Relaxed structures from a DFT study of these cases:
- MoCl5 adsorbed on a full inhibitor layer of FC6H4NH2 (bound by FC6H4NH2 → C6H5NF* + ½ H2; 2.6 per nm²) on bare Mo(110)
- the reaction MoCl5 → MoCl4* + Cl* at a full inhibitor layer of FC6H4NH2 (bound by FC6H4NH2 → C6H5NF* + ½ H2; 2.6 per nm²) on bare Mo(110)
- MoCl5 adsorbed on a full inhibitor layer of FC6H4NH2 (bound by FC6H4NH2 → C6H5NF* + ½ H2; 2.6 per nm²), less one molecule per cell, on bare Mo(110)
- the reaction MoCl5 → MoCl4* + Cl* at a full inhibitor layer of FC6H4NH2 (bound by FC6H4NH2 → C6H5NF* + ½ H2; 2.6 per nm²), less one molecule per cell, on bare Mo(110)

They can include metastable forms and reference structures, such as a clean host or a free molecule. Learned potentials proposed many of the starting structures, and made any amorphous part.

A slab (C24Cl5F4H20Mo89N4, net moment 2.9 μB), relaxed in r2SCAN+rVV10 with the first 44 atoms held:
146
Lattice="12.9631 0 0 -6.1003 11.8623 0 0 0 27.5" pbc="T T F"
Mo 6.482 0 6
Mo 9.15 0.539 6
Mo 11.819 1.078 6
Mo 1.525 1.618 6
Mo 4.194 2.157 6
Mo 6.863 2.696 6
Mo 9.532 3.235 6
Mo -0.762 3.774 6
Mo 1.906 4.314 6
Mo 4.575 4.853 6
Mo 7.244 5.392 6
Mo -3.05 5.931 6
Mo -0.381 6.47 6
Mo 2.288 7.01 6
Mo 4.957 7.549 6
Mo 7.625 8.088 6
Mo -2.669 8.627 6
Mo 0 9.166 6
Mo 2.669 9.706 6
Mo 5.338 10.245 6
Mo -4.957 10.784 6
Mo -2.288 11.323 6
Mo 0 0 8.223
Mo 2.669 0.539 8.223
Mo 5.338 1.078 8.223
Mo 8.007 1.618 8.223
Mo 10.676 2.157 8.223
Mo 0.381 2.696 8.223
Mo 3.05 3.235 8.223
Mo 5.719 3.774 8.223
Mo 8.388 4.314 8.223
Mo -1.906 4.853 8.223
Mo 0.763 5.392 8.223
Mo 3.431 5.931 8.223
Mo 6.1 6.47 8.223
Mo 8.769 7.01 8.223
Mo -1.525 7.549 8.223
Mo 1.144 8.088 8.223
Mo 3.813 8.627 8.223
Mo 6.482 9.166 8.223
Mo -3.813 9.706 8.223
Mo -1.144 10.245 8.223
Mo 1.525 10.784 8.223
Mo 4.194 11.323 8.223
Mo 9.147 0.547 10.438
Mo 4.186 2.183 10.405
Mo 6.853 2.673 10.422
Mo 9.531 3.229 10.45
Mo -0.412 6.473 10.436
Mo 2.263 7.043 10.424
Mo 7.628 8.065 10.445
Mo 0.008 9.148 10.445
Mo 2.692 9.711 10.45
Mo -4.938 10.758 10.409
Mo 11.84 1.111 10.506
Mo 1.527 1.638 10.476
Mo -0.769 3.766 10.492
Mo 1.878 4.332 10.452
Mo 4.592 4.855 10.476
Mo 7.221 5.393 10.472
Mo 9.919 5.914 10.486
Mo 4.939 7.54 10.492
Mo -2.656 8.636 10.46
Mo 5.364 10.232 10.459
Mo -2.281 11.331 10.454
Mo 0.383 11.836 10.481
Mo 1.158 8.123 12.514
Mo 2.705 0.534 12.562
Mo 5.261 1.168 12.627
Mo 8.036 1.648 12.624
Mo 5.756 3.791 12.635
Mo 8.385 4.195 12.599
Mo 0.744 5.348 12.59
Mo 3.341 6.078 12.635
Mo 8.714 7.099 12.56
Mo 6.4 9.196 12.626
Mo -3.796 9.702 12.566
Mo 1.478 10.832 12.637
Mo 4.157 11.359 12.588
Mo -5.944 11.804 12.64
Mo 10.764 2.078 12.676
Mo 3.087 3.286 12.673
Mo -1.969 4.846 12.661
Mo -1.548 7.51 12.684
Mo 3.848 8.689 12.667
Mo 0.487 2.779 12.847
Mo 6.133 6.414 12.794
Mo -1.123 10.097 12.757
N 7.694 0.33 14.32
N -0.899 2.168 14.41
N 9.522 4.486 14.353
N 5.484 4.949 14.39
C 3.969 0.448 14.591
C 11.894 0.774 14.633
C 4.069 4.813 14.562
H 9.585 5.468 14.622
C 1.851 5.887 14.598
C -2.28 10.851 14.624
C 0.279 11.779 14.573
C 1.188 4.557 14.706
C 5.328 9.777 14.66
C 6.692 10.343 14.661
C 10.556 0.265 14.798
C 5.354 0.91 14.762
C 2.051 3.377 14.806
C 3.48 3.53 14.842
C 3.299 6.022 14.772
C 4.219 10.718 14.809
C -6.055 11.776 14.826
Cl 7.763 7.068 14.866
F -3.566 10.386 14.904
C 0.058 10.382 14.86
C -1.277 9.957 15.039
H 8.329 0.117 15.081
H 7.472 2.952 15.074
H 1.259 6.677 15.063
Cl -1.586 6.839 15.096
H 3.216 0.993 15.164
H 9.843 0.962 15.224
H -1.16 2.766 15.194
H 7.41 9.703 15.165
H 0.874 9.766 15.228
H 4.088 2.788 15.332
H 6.031 4.924 15.252
H 3.346 10.32 15.314
H 0.918 0.273 15.354
H 5.592 1.741 15.416
H 1.63 2.543 15.36
H 3.724 6.817 15.374
F 5.176 8.699 15.545
H -1.544 9.047 15.55
C 9.388 3.763 15.573
F 0.213 4.538 15.706
C 8.256 2.983 15.826
H -1.718 4.467 16.415
C 10.354 3.878 16.585
C 8.117 2.287 17.017
Mo 9.454 6.586 16.969
H 7.234 1.695 17.23
Cl -3.836 8.828 17.385
C 10.22 3.191 17.791
C 9.11 2.395 17.98
Cl 7.632 5.717 18.087
Cl -1.805 6.374 18.516
H 10.957 3.3 18.575
F 8.966 1.727 19.13

A slab (C24Cl5F4H20Mo89N4, net moment 1.9 μB), relaxed in r2SCAN+rVV10 with the first 44 atoms held:
146
Lattice="12.9631 0 0 -6.1003 11.8623 0 0 0 27.5" pbc="T T F"
Mo 6.482 0 6
Mo 9.15 0.539 6
Mo 11.819 1.078 6
Mo 1.525 1.618 6
Mo 4.194 2.157 6
Mo 6.863 2.696 6
Mo 9.532 3.235 6
Mo -0.762 3.774 6
Mo 1.906 4.314 6
Mo 4.575 4.853 6
Mo 7.244 5.392 6
Mo -3.05 5.931 6
Mo -0.381 6.47 6
Mo 2.288 7.01 6
Mo 4.957 7.549 6
Mo 7.625 8.088 6
Mo -2.669 8.627 6
Mo 0 9.166 6
Mo 2.669 9.706 6
Mo 5.338 10.245 6
Mo -4.957 10.784 6
Mo -2.288 11.323 6
Mo 0 0 8.223
Mo 2.669 0.539 8.223
Mo 5.338 1.078 8.223
Mo 8.007 1.618 8.223
Mo 10.676 2.157 8.223
Mo 0.381 2.696 8.223
Mo 3.05 3.235 8.223
Mo 5.719 3.774 8.223
Mo 8.388 4.314 8.223
Mo -1.906 4.853 8.223
Mo 0.763 5.392 8.223
Mo 3.431 5.931 8.223
Mo 6.1 6.47 8.223
Mo 8.769 7.01 8.223
Mo -1.525 7.549 8.223
Mo 1.144 8.088 8.223
Mo 3.813 8.627 8.223
Mo 6.482 9.166 8.223
Mo -3.813 9.706 8.223
Mo -1.144 10.245 8.223
Mo 1.525 10.784 8.223
Mo 4.194 11.323 8.223
Mo 4.182 2.173 10.414
Mo 6.872 2.681 10.446
Mo 9.53 3.233 10.428
Mo 1.876 4.319 10.445
Mo -0.408 6.479 10.409
Mo 2.272 7.059 10.42
Mo 7.611 8.064 10.408
Mo 0.027 9.174 10.425
Mo -4.937 10.748 10.411
Mo 9.158 0.552 10.455
Mo 11.83 1.105 10.488
Mo 1.524 1.626 10.482
Mo -0.777 3.758 10.471
Mo 4.58 4.834 10.47
Mo 7.223 5.381 10.499
Mo 9.904 5.91 10.496
Mo 4.946 7.534 10.477
Mo -2.674 8.633 10.482
Mo 2.708 9.731 10.461
Mo 5.353 10.232 10.453
Mo -2.281 11.332 10.461
Mo 0.388 11.844 10.489
Mo 0.751 5.351 12.543
Mo 1.165 8.141 12.503
Mo 2.706 0.503 12.585
Mo 5.249 1.147 12.645
Mo 10.729 2.153 12.637
Mo 5.737 3.753 12.648
Mo -1.973 4.918 12.637
Mo 3.308 6.092 12.607
Mo 8.668 6.994 12.645
Mo -1.461 7.594 12.607
Mo 6.439 9.144 12.588
Mo -3.801 9.657 12.57
Mo 1.467 10.858 12.644
Mo 4.231 11.387 12.648
Mo -5.938 11.773 12.63
Mo 8.062 1.65 12.658
Mo 3.061 3.273 12.662
Mo 8.409 4.173 12.737
Mo 6.102 6.428 12.697
Mo 3.876 8.737 12.727
Mo 0.439 2.727 12.825
Mo -1.132 10.098 12.772
N 5.325 5.025 14.277
N -1.738 6.397 14.288
N 7.712 0.364 14.374
N -1.002 1.967 14.376
C 11.84 0.546 14.539
C 3.92 4.83 14.472
C 3.992 0.358 14.639
C 1.098 4.489 14.616
C 1.696 5.85 14.603
C -3.054 6.014 14.63
C 6.77 10.181 14.63
C 0.314 11.775 14.62
C 9.715 4.578 14.671
C 3.134 6.027 14.746
C 5.436 9.528 14.651
C -2.236 10.753 14.706
C 5.359 0.869 14.793
C 1.976 3.334 14.784
C 3.394 3.531 14.823
C 0.128 10.357 14.841
C 4.278 10.405 14.826
C 6.929 11.626 14.782
C 4.456 11.827 14.845
H 10.589 3.999 14.957
C -1.191 9.867 15.045
H 8.376 0.033 15.062
C 8.442 4.082 15.148
H 5.839 5.022 15.149
H -1.099 6.257 15.077
H 1.085 6.587 15.127
C 8.93 6.909 15.113
H 7.507 9.575 15.143
F -3.491 10.287 15.091
H 3.222 0.895 15.199
H 0.967 9.754 15.176
H -1.132 2.472 15.26
H -3.737 7.936 15.288
H 0.825 0.173 15.44
H 9.869 0.63 15.351
H 5.58 1.725 15.421
H 1.573 2.509 15.368
H 4.017 2.835 15.365
H 3.542 6.775 15.418
H 3.43 9.978 15.355
H 8.387 3.05 15.473
F -0.007 4.412 15.549
F 5.399 8.438 15.54
H -1.391 8.919 15.528
C 7.701 5.012 15.921
C 7.859 6.364 15.889
H 7.233 7.004 16.495
F 6.762 4.481 16.744
Cl 10.918 3.215 17.343
Cl -1.011 6.417 17.567
Cl 2.067 5.152 17.696
Cl 0.958 2.056 17.78
Mo -0.03 4.241 17.987
Cl -0.251 4.24 20.198

A slab (C24Cl5F4H20Mo89N4, net moment 2 μB), relaxed in r2SCAN+rVV10 with the first 44 atoms held:
146
Lattice="12.9631 0 0 -6.1003 11.8623 0 0 0 27.5" pbc="T T F"
Mo 6.482 0 6
Mo 9.15 0.539 6
Mo 11.819 1.078 6
Mo 1.525 1.618 6
Mo 4.194 2.157 6
Mo 6.863 2.696 6
Mo 9.532 3.235 6
Mo -0.762 3.774 6
Mo 1.906 4.314 6
Mo 4.575 4.853 6
Mo 7.244 5.392 6
Mo -3.05 5.931 6
Mo -0.381 6.47 6
Mo 2.288 7.01 6
Mo 4.957 7.549 6
Mo 7.625 8.088 6
Mo -2.669 8.627 6
Mo 0 9.166 6
Mo 2.669 9.706 6
Mo 5.338 10.245 6
Mo -4.957 10.784 6
Mo -2.288 11.323 6
Mo 0 0 8.223
Mo 2.669 0.539 8.223
Mo 5.338 1.078 8.223
Mo 8.007 1.618 8.223
Mo 10.676 2.157 8.223
Mo 0.381 2.696 8.223
Mo 3.05 3.235 8.223
Mo 5.719 3.774 8.223
Mo 8.388 4.314 8.223
Mo -1.906 4.853 8.223
Mo 0.763 5.392 8.223
Mo 3.431 5.931 8.223
Mo 6.1 6.47 8.223
Mo 8.769 7.01 8.223
Mo -1.525 7.549 8.223
Mo 1.144 8.088 8.223
Mo 3.813 8.627 8.223
Mo 6.482 9.166 8.223
Mo -3.813 9.706 8.223
Mo -1.144 10.245 8.223
Mo 1.525 10.784 8.223
Mo 4.194 11.323 8.223
Mo 4.179 2.178 10.41
Mo 6.875 2.684 10.448
Mo 9.531 3.234 10.431
Mo -0.405 6.48 10.413
Mo 2.274 7.058 10.426
Mo 7.611 8.06 10.409
Mo 0.029 9.172 10.421
Mo -4.939 10.746 10.409
Mo 9.159 0.552 10.453
Mo 11.828 1.102 10.483
Mo 1.522 1.627 10.478
Mo -0.776 3.758 10.47
Mo 1.875 4.322 10.45
Mo 4.578 4.834 10.473
Mo 7.227 5.382 10.503
Mo 9.904 5.909 10.5
Mo 4.943 7.53 10.481
Mo -2.677 8.628 10.475
Mo 2.707 9.73 10.462
Mo 5.351 10.228 10.453
Mo -2.283 11.334 10.45
Mo 0.391 11.848 10.485
Mo 1.172 8.14 12.505
Mo 2.7 0.506 12.573
Mo 5.248 1.157 12.637
Mo 10.734 2.147 12.633
Mo 5.735 3.752 12.643
Mo -1.977 4.919 12.638
Mo 0.748 5.347 12.556
Mo 3.307 6.087 12.621
Mo -1.457 7.59 12.605
Mo 6.442 9.14 12.59
Mo -3.802 9.653 12.565
Mo 1.476 10.863 12.648
Mo 4.23 11.382 12.648
Mo -5.947 11.779 12.62
Mo 8.064 1.658 12.66
Mo 3.05 3.27 12.674
Mo 6.105 6.421 12.703
Mo 8.675 6.99 12.658
Mo 3.879 8.738 12.736
Mo -1.134 10.112 12.706
Mo 0.433 2.727 12.821
Mo 8.42 4.167 12.766
N 5.314 5.002 14.281
N -1.709 6.384 14.292
N 7.708 0.383 14.362
N -0.999 1.965 14.386
C 11.84 0.54 14.547
C 3.91 4.812 14.485
C 3.981 0.36 14.617
C 1.692 5.847 14.63
C -3.019 5.995 14.647
C 6.769 10.168 14.636
C 0.298 11.807 14.58
C 1.069 4.506 14.681
C 9.747 4.556 14.717
C 5.433 9.526 14.661
C 0.123 10.382 14.744
C -2.242 10.757 14.663
C 5.341 0.885 14.782
C 1.946 3.341 14.812
C 3.372 3.516 14.833
C 3.131 6.011 14.762
C 4.277 10.4 14.837
C 6.928 11.615 14.777
C 4.457 11.818 14.844
C -1.19 9.865 14.948
H 10.62 3.975 15.004
H -1.031 6.191 15.027
H 8.305 0.104 15.139
H 1.102 6.615 15.13
C 8.964 6.908 15.103
H 0.974 9.785 15.057
F -3.486 10.277 15.062
H 3.205 0.885 15.177
C 8.452 4.082 15.17
H 5.831 5.012 15.151
H 7.507 9.565 15.152
H 9.853 0.604 15.348
H -1.1 2.491 15.255
H 3.998 2.805 15.349
H -3.685 7.928 15.284
H 0.855 0.153 15.401
H 5.559 1.72 15.439
H 1.539 2.496 15.361
H 3.553 6.779 15.401
H 3.432 9.988 15.384
H 8.368 3.053 15.504
F 5.395 8.421 15.527
H -1.374 8.926 15.456
F 0.002 4.462 15.605
C 7.709 5.032 15.922
C 7.877 6.382 15.873
H 7.248 7.036 16.462
F 6.754 4.519 16.74
Cl 1.943 8.421 16.801
Cl 2.088 11.575 17.593
Cl -1.174 11.29 17.821
Cl -1.064 8.001 17.939
Mo 0.526 9.779 18.062
Cl 1.029 9.586 20.214

A slab (C24Cl5F4H20Mo89N4, net moment 2 μB), relaxed in r2SCAN+rVV10 with the first 44 atoms held:
146
Lattice="12.9631 0 0 -6.1003 11.8623 0 0 0 27.5" pbc="T T F"
Mo 6.482 0 6
Mo 9.15 0.539 6
Mo 11.819 1.078 6
Mo 1.525 1.618 6
Mo 4.194 2.157 6
Mo 6.863 2.696 6
Mo 9.532 3.235 6
Mo -0.762 3.774 6
Mo 1.906 4.314 6
Mo 4.575 4.853 6
Mo 7.244 5.392 6
Mo -3.05 5.931 6
Mo -0.381 6.47 6
Mo 2.288 7.01 6
Mo 4.957 7.549 6
Mo 7.625 8.088 6
Mo -2.669 8.627 6
Mo 0 9.166 6
Mo 2.669 9.706 6
Mo 5.338 10.245 6
Mo -4.957 10.784 6
Mo -2.288 11.323 6
Mo 0 0 8.223
Mo 2.669 0.539 8.223
Mo 5.338 1.078 8.223
Mo 8.007 1.618 8.223
Mo 10.676 2.157 8.223
Mo 0.381 2.696 8.223
Mo 3.05 3.235 8.223
Mo 5.719 3.774 8.223
Mo 8.388 4.314 8.223
Mo -1.906 4.853 8.223
Mo 0.763 5.392 8.223
Mo 3.431 5.931 8.223
Mo 6.1 6.47 8.223
Mo 8.769 7.01 8.223
Mo -1.525 7.549 8.223
Mo 1.144 8.088 8.223
Mo 3.813 8.627 8.223
Mo 6.482 9.166 8.223
Mo -3.813 9.706 8.223
Mo -1.144 10.245 8.223
Mo 1.525 10.784 8.223
Mo 4.194 11.323 8.223
Mo 4.181 2.176 10.407
Mo 9.514 3.234 10.437
Mo 1.881 4.323 10.445
Mo -0.409 6.476 10.421
Mo 2.27 7.059 10.424
Mo 7.619 8.056 10.432
Mo 0.018 9.162 10.435
Mo -4.94 10.746 10.411
Mo -2.283 11.334 10.449
Mo 9.159 0.555 10.461
Mo 11.833 1.108 10.487
Mo 1.524 1.625 10.484
Mo 6.869 2.68 10.453
Mo -0.768 3.749 10.455
Mo 4.578 4.84 10.468
Mo 7.223 5.38 10.486
Mo 9.906 5.92 10.471
Mo 4.942 7.537 10.485
Mo -2.667 8.626 10.481
Mo 2.703 9.728 10.462
Mo 5.358 10.229 10.455
Mo 0.392 11.847 10.49
Mo 1.151 8.122 12.508
Mo 2.705 0.511 12.575
Mo 5.25 1.156 12.638
Mo 5.727 3.776 12.633
Mo -1.947 4.853 12.567
Mo 0.774 5.354 12.56
Mo 3.317 6.072 12.623
Mo 8.673 6.991 12.609
Mo -1.504 7.507 12.647
Mo 6.423 9.153 12.611
Mo -3.793 9.67 12.557
Mo 4.21 11.395 12.622
Mo -5.946 11.779 12.637
Mo 8.058 1.681 12.664
Mo 10.737 2.185 12.666
Mo 3.068 3.268 12.68
Mo 8.405 4.254 12.669
Mo 6.105 6.422 12.719
Mo 3.871 8.733 12.717
Mo -1.136 10.092 12.703
Mo 1.475 10.862 12.65
Mo 0.452 2.759 12.837
N 5.425 4.971 14.35
N -1.95 6.164 14.3
N 7.707 0.377 14.357
N -0.973 2.071 14.414
C 4.011 4.809 14.538
C 3.984 0.351 14.617
C 11.851 0.652 14.58
C 1.793 5.876 14.605
C 5.386 9.631 14.649
C 6.735 10.259 14.615
C -2.245 10.749 14.649
C 0.3 11.791 14.579
C 1.131 4.548 14.683
C 0.122 10.366 14.74
C 10.554 0.085 14.836
C 5.344 0.869 14.781
C 1.994 3.372 14.818
C 3.426 3.522 14.844
C 3.238 6.014 14.764
C 4.251 10.536 14.831
C 6.919 11.702 14.79
C 9.738 5.974 14.908
C -1.195 9.848 14.936
H -1.211 6.009 14.987
H 8.305 0.112 15.138
H 9.996 3.838 15.141
H 1.216 6.664 15.09
H 7.477 9.646 15.112
H 0.97 9.765 15.056
F -3.494 10.282 15.063
H 3.21 0.877 15.18
H 5.98 4.827 15.186
H -3.614 8.073 15.154
H 9.839 0.749 15.303
H -1.089 2.618 15.266
H 4.029 2.782 15.347
C 9.336 4.677 15.329
C 8.958 7.077 15.31
H 0.869 0.215 15.399
H 5.566 1.705 15.433
H 1.576 2.537 15.373
H 3.658 6.805 15.375
H 3.398 10.131 15.368
H -1.378 8.922 15.47
F 0.082 4.546 15.627
F 5.326 8.557 15.56
C 8.219 4.499 16.137
C 7.841 6.897 16.134
H 7.943 3.517 16.504
C 7.504 5.623 16.535
H 7.267 7.737 16.5
Cl 2.025 8.478 16.804
F 6.44 5.452 17.339
Cl 2.076 11.641 17.607
Cl -1.176 11.269 17.812
Cl -0.99 7.983 17.905
Mo 0.56 9.796 18.05
Cl 1.052 9.601 20.206

A slab (C24F4H20Mo88N4), relaxed in r2SCAN+rVV10 with the first 44 atoms held:
140
Lattice="12.9631 0 0 -6.1003 11.8623 0 0 0 25" pbc="T T F"
Mo 6.482 0 6
Mo 9.15 0.539 6
Mo 11.819 1.078 6
Mo 1.525 1.618 6
Mo 4.194 2.157 6
Mo 6.863 2.696 6
Mo 9.532 3.235 6
Mo -0.762 3.774 6
Mo 1.906 4.314 6
Mo 4.575 4.853 6
Mo 7.244 5.392 6
Mo -3.05 5.931 6
Mo -0.381 6.47 6
Mo 2.288 7.01 6
Mo 4.957 7.549 6
Mo 7.625 8.088 6
Mo -2.669 8.627 6
Mo 0 9.166 6
Mo 2.669 9.706 6
Mo 5.338 10.245 6
Mo -4.957 10.784 6
Mo -2.288 11.323 6
Mo 0 0 8.223
Mo 2.669 0.539 8.223
Mo 5.338 1.078 8.223
Mo 8.007 1.618 8.223
Mo 10.676 2.157 8.223
Mo 0.381 2.696 8.223
Mo 3.05 3.235 8.223
Mo 5.719 3.774 8.223
Mo 8.388 4.314 8.223
Mo -1.906 4.853 8.223
Mo 0.763 5.392 8.223
Mo 3.431 5.931 8.223
Mo 6.1 6.47 8.223
Mo 8.769 7.01 8.223
Mo -1.525 7.549 8.223
Mo 1.144 8.088 8.223
Mo 3.813 8.627 8.223
Mo 6.482 9.166 8.223
Mo -3.813 9.706 8.223
Mo -1.144 10.245 8.223
Mo 1.525 10.784 8.223
Mo 4.194 11.323 8.223
Mo 4.179 2.174 10.411
Mo 9.533 3.235 10.426
Mo 1.877 4.319 10.448
Mo -0.402 6.479 10.415
Mo 2.271 7.057 10.422
Mo 7.614 8.064 10.405
Mo 0.027 9.175 10.428
Mo 5.351 10.232 10.449
Mo -4.94 10.747 10.41
Mo 9.156 0.553 10.453
Mo 11.826 1.1 10.478
Mo 1.525 1.627 10.485
Mo 6.872 2.684 10.45
Mo -0.769 3.761 10.469
Mo 4.577 4.83 10.469
Mo 7.229 5.382 10.501
Mo 9.908 5.908 10.494
Mo 4.944 7.533 10.475
Mo -2.676 8.63 10.483
Mo 2.708 9.733 10.464
Mo -2.278 11.332 10.461
Mo 0.387 11.845 10.49
Mo 1.167 8.133 12.507
Mo 2.707 0.507 12.583
Mo 5.247 1.157 12.645
Mo 10.733 2.156 12.618
Mo 5.724 3.754 12.639
Mo -1.981 4.921 12.634
Mo 0.747 5.356 12.571
Mo 3.324 6.087 12.601
Mo -1.463 7.592 12.612
Mo 6.44 9.143 12.59
Mo -3.801 9.656 12.563
Mo 1.457 10.866 12.646
Mo 4.23 11.386 12.646
Mo -5.947 11.774 12.627
Mo 8.063 1.656 12.655
Mo 3.037 3.284 12.685
Mo 6.109 6.428 12.684
Mo 8.661 6.985 12.654
Mo 3.873 8.733 12.721
Mo 0.428 2.704 12.784
Mo 8.419 4.162 12.763
Mo -1.136 10.094 12.773
N 5.332 5.04 14.27
N -1.763 6.393 14.304
N 7.71 0.378 14.382
N -1 1.97 14.375
C 11.842 0.546 14.546
C 3.927 4.883 14.502
C 3.986 0.381 14.627
C 9.894 5.966 14.636
C 6.774 10.176 14.626
C 0.309 11.798 14.625
C 9.741 4.52 14.7
C 1.083 4.652 14.71
C 1.725 5.967 14.654
C 3.175 6.107 14.749
C 5.444 9.521 14.655
C -2.251 10.774 14.696
C 5.355 0.893 14.794
C 1.93 3.456 14.8
C 3.363 3.594 14.84
C 0.122 10.38 14.837
C 4.281 10.398 14.808
C 6.931 11.625 14.78
C 4.455 11.824 14.835
H 10.626 3.97 15.013
H -1.075 6.104 14.994
C -1.198 9.89 15.035
H 8.371 0.019 15.058
C 8.439 4.008 15.122
H 5.882 5.105 15.119
H 1.138 6.768 15.107
C 8.874 6.845 15.084
H 7.518 9.571 15.127
F -3.492 10.318 15.146
H 3.212 0.926 15.174
H -1.094 2.506 15.239
H 0.967 9.776 15.15
H 9.851 0.625 15.321
H 1.495 2.613 15.331
H -3.809 7.877 15.261
H 3.422 9.97 15.319
H 0.86 0.165 15.401
H 5.572 1.759 15.411
H 3.973 2.867 15.356
H 8.393 2.974 15.446
H 3.627 6.887 15.354
H -1.409 8.934 15.495
F 5.411 8.451 15.586
F 0.022 4.603 15.663
C 7.7 4.925 15.931
C 7.833 6.273 15.904
H 7.195 6.909 16.502
F 6.78 4.361 16.77

A slab (C24Cl5F4H20Mo89N4, net moment 2.5 μB), relaxed in r2SCAN+rVV10 with the first 44 atoms held:
146
Lattice="12.9631 0 0 -6.1003 11.8623 0 0 0 27.5" pbc="T T F"
Mo 6.482 0 6
Mo 9.15 0.539 6
Mo 11.819 1.078 6
Mo 1.525 1.618 6
Mo 4.194 2.157 6
Mo 6.863 2.696 6
Mo 9.532 3.235 6
Mo -0.762 3.774 6
Mo 1.906 4.314 6
Mo 4.575 4.853 6
Mo 7.244 5.392 6
Mo -3.05 5.931 6
Mo -0.381 6.47 6
Mo 2.288 7.01 6
Mo 4.957 7.549 6
Mo 7.625 8.088 6
Mo -2.669 8.627 6
Mo 0 9.166 6
Mo 2.669 9.706 6
Mo 5.338 10.245 6
Mo -4.957 10.784 6
Mo -2.288 11.323 6
Mo 0 0 8.223
Mo 2.669 0.539 8.223
Mo 5.338 1.078 8.223
Mo 8.007 1.618 8.223
Mo 10.676 2.157 8.223
Mo 0.381 2.696 8.223
Mo 3.05 3.235 8.223
Mo 5.719 3.774 8.223
Mo 8.388 4.314 8.223
Mo -1.906 4.853 8.223
Mo 0.763 5.392 8.223
Mo 3.431 5.931 8.223
Mo 6.1 6.47 8.223
Mo 8.769 7.01 8.223
Mo -1.525 7.549 8.223
Mo 1.144 8.088 8.223
Mo 3.813 8.627 8.223
Mo 6.482 9.166 8.223
Mo -3.813 9.706 8.223
Mo -1.144 10.245 8.223
Mo 1.525 10.784 8.223
Mo 4.194 11.323 8.223
Mo 9.147 0.549 10.435
Mo 4.184 2.174 10.406
Mo 6.854 2.671 10.43
Mo -0.414 6.468 10.445
Mo 2.257 7.03 10.437
Mo 7.63 8.071 10.445
Mo -2.664 8.658 10.418
Mo 0.023 9.165 10.423
Mo 2.696 9.706 10.434
Mo -4.954 10.758 10.427
Mo 11.838 1.109 10.507
Mo 1.524 1.636 10.476
Mo 9.537 3.229 10.466
Mo -0.754 3.778 10.532
Mo 1.886 4.334 10.457
Mo 4.579 4.845 10.463
Mo 7.223 5.384 10.469
Mo 9.916 5.902 10.464
Mo 4.954 7.551 10.511
Mo 5.369 10.248 10.456
Mo -2.285 11.337 10.452
Mo 0.385 11.843 10.478
Mo 8.739 7.093 12.517
Mo -1.55 7.571 12.547
Mo 1.211 8.174 12.495
Mo 2.703 0.526 12.577
Mo 5.262 1.138 12.642
Mo 8.039 1.651 12.636
Mo 5.751 3.765 12.618
Mo 8.382 4.22 12.621
Mo 3.833 8.662 12.647
Mo -3.756 9.719 12.551
Mo 1.497 10.847 12.635
Mo 4.152 11.313 12.559
Mo 10.762 2.062 12.696
Mo 3.08 3.277 12.667
Mo -2.032 4.859 12.701
Mo 3.311 6.059 12.663
Mo 6.101 6.383 12.719
Mo -1.106 10.096 12.739
Mo -5.939 11.79 12.672
Mo 0.486 2.776 12.802
Mo 0.729 5.366 12.788
Mo 6.422 9.169 12.776
N 7.71 0.318 14.34
N 5.602 4.924 14.345
N -0.863 2.287 14.399
N 9.406 4.645 14.449
Cl -1.009 6.33 14.529
Cl 7.403 7.453 14.547
C 3.987 0.311 14.613
C 11.932 0.901 14.64
C 4.204 4.781 14.569
C 0.311 11.71 14.579
C 10.582 0.394 14.716
C 2.013 5.853 14.747
C 5.365 9.901 14.744
C -2.24 10.705 14.659
C 5.361 0.811 14.778
C 1.36 4.535 14.84
H 9.46 5.603 14.804
C 3.458 5.989 14.806
C 0.127 10.295 14.823
C 6.711 10.474 14.771
C 4.241 10.834 14.759
C 0.071 0.042 14.868
C 2.207 3.345 14.86
C 3.622 3.498 14.853
C -1.199 9.815 15.007
F -3.502 10.219 15.006
H 8.36 0.08 15.082
H 9.854 1.074 15.139
H 3.23 0.846 15.191
H -1.052 2.906 15.185
H 7.511 2.925 15.208
H 6.146 4.913 15.216
H 1.467 6.655 15.234
H 0.968 9.69 15.152
H 4.254 2.738 15.273
H 7.435 9.866 15.29
H 3.377 10.459 15.297
H 0.959 0.414 15.362
H 1.786 2.492 15.38
H 3.931 6.791 15.364
H 5.582 1.615 15.475
H -1.427 8.865 15.47
C 9.436 3.805 15.578
F 5.156 8.882 15.683
C 8.37 2.932 15.871
F 0.43 4.453 15.893
H -1.775 4.736 16.475
C 10.444 3.962 16.586
C 8.385 2.08 17.026
H 7.559 1.419 17.253
Cl 9.027 6.629 17.429
Cl 6.164 4.669 17.462
C 10.506 3.1 17.717
Mo 8.519 4.334 17.727
C 9.486 2.148 17.891
H 11.291 3.191 18.455
F 9.526 1.35 18.946
Cl 8.377 4.374 20.043
